Computed values

InGaZnO$_{4}$ (amorphous, low density, 5.53 g/cm³), O atom (bonded to 1 In, 1 Ga and 1 Zn; 2.78 Å from the defect) at interstitial H (charge -1; as H on metal; nearest metals Zn at 1.6 Å, Zn at 1.7 Å, Zn at 2.5 Å, Zn at 2.9 Å and Zn at 3.1 Å) | DFT-r2SCAN (remark: not checked against measurements; a learned potential made the glass; usually not the lowest form at this charge; includes a lasting rearrangement of the glass; without the cell's charged background, about 0.2 eV higher per unit of positive charge; with the core hole its sign may differ) | initial-state O 1s core-level binding energy shift relative to the O average in the defect-free film -0.66 eV | initial-state contribution to the O 1s binding energy shift, referenced to the same atom with no defect present -0.17 eV